Calculated properties

At the LDA level, a 2D form of TaS₂ (+1.2% in-plane uniaxial strain perpendicular to the shortest lattice vector) shows an electronic density of states near the Fermi level (within about 0.2 eV) of 0.811 states/eV per atom.

At the optB88-vdW level, Ag₂CeN₂ (P-3m1) (biaxially strained by +1.2% in the (0001) plane) shows an electronic density of states near the Fermi level (within about 0.2 eV) of 0.140 states/eV per atom.

According to r2SCAN+rVV10, L12 PdCu₃ (uniaxial strain ∥ [110]: +1.5%, transverse dimensions constant) (remark: doubtful: the k-mesh, or the interpolation on it, may be too coarse) has an electronic density of states near the Fermi level (within about 0.2 eV) of 0.362 states/eV per atom and a mean magnitude of the group velocity on the Fermi surface of 7.243 10⁵ m/s.

According to LAK, Ir₇Sn (Fm-3m) (at the lattice parameters of Pt₇Sn) has an electronic density of states near the Fermi level (within about 0.2 eV) of 0.780 states/eV per atom.